{"compound": "reaction Ni(dmap)2* → Ni(dmap)* + dmap* on Al/Ni-terminated NiAl(110)", "system": "dmap: 1-dimethylamino-2-propoxide", "method": "harmonic transition-state theory on r2SCAN+rVV10//rev-vdW-DF2", "remark": "the same calculation in rev-vdW-DF2 missed its lab check on barriers; the barrier may be far too high, as the path may not begin at the reactant's lowest pose; DFT didn't follow the whole path", "log10 of the forward rate constant in s⁻¹ (200 °C)": 0.6, "log10 of the forward rate constant in s⁻¹ (300 °C)": 2.6, "log10 of the forward rate constant in s⁻¹ (400 °C)": 4.0, "log10 of the backward rate constant in s⁻¹ (300 °C, per site at unit coverages)": -5.9, "log10 of the reaction probability per collision from the gas (300 °C)": 0.0}
{"compound": "the reaction WBr2* → WBr* + Br* on W(110)", "method": "rev-vdW-DF2", "remark": "this method missed its lab check", "activation barrier from the adsorbed reactant [eV]": 0.46}
{"compound": "α-cristobalite SiO2(101) (4.9 single silanols per nm²) with adsorbed HCHO", "system": "coverage 0.61 per nm², reacted: CH3O2 (with OH from the surface, on Si)", "method": "HSE06-D3//r2SCAN+rVV10", "remark": "the same calculation in r2SCAN+rVV10 missed its lab check; other products may be lower", "reactive adsorption energy from the gas (negative if exothermic) [eV]": -1.10}
{"compound": "zinc blende GeSi", "system": "Pb on the Ge site (Pb(Ge)), ordered structure, neutral charge state, defect concentration 1×10²⁰ cm⁻³", "method": "PBEsol (partly with r2SCAN force constants) + T-matrix and Boltzmann transport", "remark": "the same calculation in r2SCAN missed its lab check; the real, disordered material conducts heat much less well", "mean phonon-defect scattering rate (0.5 THz) [ns⁻¹]": 0.050, "mean phonon-defect scattering rate (1 THz) [ns⁻¹]": 1.5, "mean phonon-defect scattering rate (1.5 THz) [ns⁻¹]": 65, "mean phonon-defect scattering rate (2 THz) [ns⁻¹]": 83, "mean phonon-defect scattering rate (3 THz) [ns⁻¹]": 45, "mean phonon-defect scattering rate (4 THz) [ns⁻¹]": 50}
{"compound": "gas-phase reaction SnH3(tBu) → SnH3 + tBu", "method": "PBE0-D3(BJ)", "Sn-C distance to the leaving ligand in the reactant [Å]": 2.176, "total Wiberg-Mayer bond order to the leaving ligand": 0.85, "relaxed force constant of the bond that breaks [N/m]": 189, "Bader charge on the leaving ligand in the reactant [e]": -0.32, "electronic dissociation energy to unrelaxed fragments [kJ/mol]": 276}
{"compound": "interstitial H at the coincidence interface of RuAl(110) with Ti(0001)", "system": "most stable site, one solute atom per 1.26 nm², matched at 10:18 surface cells, rotated by 5.3°, Ti strained by -2.2% and -4.2%", "method": "r2SCAN", "remark": "an idealized interface, with no sites tried inside the Ti", "shortest H-Ti distance from the solute [Å]": 1.82, "Hirshfeld magnetic moment of the H solute [μB]": 0.00, "Voronoi volume of the H solute [Å³]": 9.7}
{"compound": "Ge4SSe3", "space_group": "P-1", "system": "F on the Se site (F(Se)), ordered alloy, site 2i, nearest neighbors Ge ×3, mean distance 2.57 Å, μ set to pure-element values", "method": "rev-vdW-DF2 with HSE06 band edges", "remark": "not checked against measurements", "formation energy with Fermi level in mid gap [eV]": -1.56, "most stable charge with Fermi level in mid gap [e]": 1}
{"compound": "C6H6 overlayer on Ru(10-15)", "system": "lateral cell area: 1.69 nm²", "method": "RPBE//rev-vdW-DF2", "remark": "not checked against measurements; at best metastable in rev-vdW-DF2; a forced packing, past saturation", "mean adsorption energy per adsorbate (negative if bound) (3.5 per nm²) [eV]": 0.53}
{"compound": "splitting of surface-bound BHOCH(CH2N(CH3)2)(CH3) into surface-bound BOCH(CH2N(CH3)2)(CH3) and one hydrogen adatom on the (111) face of copper", "method": "RPBE//rev-vdW-DF2", "remark": "not checked against measurements", "reaction energy (each species adsorbed separately) [eV]": -0.03}
{"compound": "amorphous In-Zn oxide (In:Zn = 1:1)", "system": "O atom (bonded to 2 In and 2 Zn; 3.08 Å from the defect) at interstitial H (charge +1; as a hydroxyl; nearest metals Zn at 2.4 Å, Zn at 2.6 Å, In at 2.6 Å, In at 2.8 Å and In at 3.0 Å)", "method": "r2SCAN", "remark": "such values missed their lab check; a learned potential made the glass", "quadrupole coupling C_Q of ¹⁷O [MHz]": -2.07, "field-gradient asymmetry η": 0.78}
{"compound": "WSi2", "space_group": "I4/mmm", "system": "Na migration by the interstitial mechanism", "method": "optB86b-vdW on r2SCAN geometries", "remark": "not checked against measurements; may not be converged with the cell's size", "solution energy at the highest saddle (against bulk Na) [eV]": 9.90}
{"compound": "single iridium adatom at a close-packed step of Ta(110)", "method": "transition-state theory on PBEsol", "remark": "the same calculation in r2SCAN+rVV10 missed its lab check on barriers; the prefactor is assumed, and may be tenfold off", "rate per path of descending the step by exchange (25 °C) [s⁻¹]": 0.73, "rate per path of descending the step by exchange (100 °C) [s⁻¹]": 210, "rate per path of descending the step by exchange (250 °C) [s⁻¹]": 130000, "rate per path of descending the step by exchange (400 °C) [s⁻¹]": 4.7e+06}
{"compound": "Zn/Ge co-substituted wurtzite GaN with cation-site fractions of 16.7% Zn and 16.7% Ge", "system": "fully relaxed, single Ga32Zn8Ge8N48 SQS", "method": "r2SCAN+rVV10", "remark": "not checked against measurements", "longitudinal sound speed along c at open circuit [km/s]": 7.96}
{"compound": "In-Ga-Zn oxide (amorphous, 4:2:3 metal atomic ratio)", "system": "O atom (bonded to 3 In and 1 Ga at 2.01 to 2.36 Å), quenched structure 4, no defects", "method": "r2SCAN", "remark": "such values missed their lab check; a learned potential made the glass", "quadrupole coupling C_Q of ¹⁷O [MHz]": 3.16, "field-gradient asymmetry η": 0.68}
{"compound": "hydroxylated monoclinic HfO2(-111), with 2.3 terminal OH and 2.3 bridging OH per nm²", "system": "N atom (in C10H24MoN3; bonded to C and Mo, and to Hf of the surface) of the adsorbed product of the step O-H* + Mo(NtBu)2(NMe2)2 → O-Mo(NtBu)2(NMe2)* + HNMe2, coverage 0.76 per nm²", "method": "r2SCAN+rVV10", "remark": "the product may have lower forms", "bond length N-C [Å]": 1.49, "bond length N-Mo [Å]": 1.88, "bond length N-Hf (to the surface) [Å]": 2.30, "height above the adsorbate-free surface's top heavy atom [Å]": 0.7}
{"compound": "AlMe2Cl adsorbed on bare WC(0001), ending in W", "system": "not dissociated, surface concentration 1.14E14 cm-2", "method": "r2SCAN+rVV10", "remark": "this method missed its lab check; counts from the monomer, though the vapour can be largely dimers; at best metastable, as a reacted form is lower in r2SCAN+rVV10", "adsorption energy (negative if bound) [eV]": -2.35}
{"compound": "4H-CSi", "system": "Cl on the C site next to a F interstitial (Cl(C)–F(i)), 4H polytype, charge +2, on the C site with 4 Si at 1.89 Å, atom: Cl with 4 Si at 2.13 to 2.51 Å and 1 F at 2.25 Å, part of the defect", "method": "r2SCAN ΔSCF", "remark": "such values missed their lab check, which had only other elements", "core-level Cl 2p binding-energy shift (relative to Cl on C's site at charge +3) [eV]": -1.18, "initial-state part of the Cl 2p shift (relative to Cl on C's site at charge +3) [eV]": -1.31, "final-state (screening) part of the Cl 2p shift (relative to Cl on C's site at charge +3) [eV]": 0.13}
{"compound": "reaction AlHCl(a) → AlCl(a) + H(a) on Al-terminated γ-TiAl(110)", "method": "RPBE//rev-vdW-DF2", "remark": "this method puts whole depositions too far uphill", "reaction energy (each species adsorbed separately) [eV]": -0.42}
{"compound": "amorphous indium-gallium oxide (3:1 In:Ga)", "system": "Ga atom (bonded to 4 O at 1.79 to 1.91 Å), quenched structure 2, no defects", "method": "LAK on r2SCAN geometries", "remark": "such values missed their lab check; a learned potential made the glass", "quadrupole coupling C_Q of ⁷¹Ga [MHz]": 15.5}
{"compound": "diamond-cubic Ge", "space_group": "Fd-3m", "system": "Au on Ge's site, charge -1, no free-carrier scattering, 1e20 defects/cm³", "method": "r2SCAN + T-matrix and Boltzmann transport", "remark": "this method missed its lab check on dopants that give free carriers; rough, as its electronic state depends on the k-points; sensitive to a small gap between the defect's levels", "mean phonon-defect scattering rate (0.5 THz) [ns⁻¹]": 0.64, "mean phonon-defect scattering rate (1 THz) [ns⁻¹]": 33, "mean phonon-defect scattering rate (1.5 THz) [ns⁻¹]": 290, "mean phonon-defect scattering rate (2 THz) [ns⁻¹]": 130, "mean phonon-defect scattering rate (3 THz) [ns⁻¹]": 81, "mean phonon-defect scattering rate (4 THz) [ns⁻¹]": 30}
{"compound": "monoclinic (P21/c) HfO2 with Y on 9.38% of the cation sites and P on 9.38% of the cation sites", "system": "stress-free, one quasi-random Hf26Y3P3O64 cell", "method": "PBEsol", "remark": "not checked against measurements", "shortest edge of the pseudocubic cell [Å]": 5.150, "middle edge of the pseudocubic cell [Å]": 5.196, "longest edge of the pseudocubic cell [Å]": 5.363}
{"compound": "P-4m2 Si3Ge with 3.8×10²⁰ Al atoms/cm³ occupying 3.12% of the Ge positions", "system": "ordered alloy, neutral dopants in a periodic supercell, undoped r2SCAN lattice parameters, without SOC", "method": "HSE06 on r2SCAN geometries", "remark": "this method missed its lab check", "theoretical change in the band gap (undoped host with as many holes in jellium) [eV]": -0.011, "optical effective mass (undoped host with as many holes in jellium) [m_e]": 0.328, "unscreened plasma energy (undoped host with as many holes in jellium) [eV]": 1.26}
{"compound": "AlH(acac) adsorbate on Mo(110)", "system": "acac: acetylacetonate", "method": "rev-vdW-DF2", "remark": "some starts fell apart, so it may be short-lived", "longest Al-O bond length within the adsorbate [Å]": 1.88, "longest C-O bond length within the adsorbate [Å]": 1.41, "Al-H bond length within the adsorbate [Å]": 1.59}
{"compound": "atomic N adsorbed on TiN(111), with a full layer of O in the places of the next N, and H on one O in three", "system": "1.08/nm² coverage", "method": "rev-vdW-DF2", "remark": "an idealized termination; a bond of the surface opens", "shortest bond from adsorbate N to surface Ti [Å]": 1.85}